Calculated properties

Cu (copper) (Fm3̄m), Zn-N pair (Zn on Cu's site and interstitial N), 108-site supercell, 4.02 Å apart, sharing 1 host neighbour, N beside 6 Cu by r²SCAN → shortest N-Cu distance 1.91 Å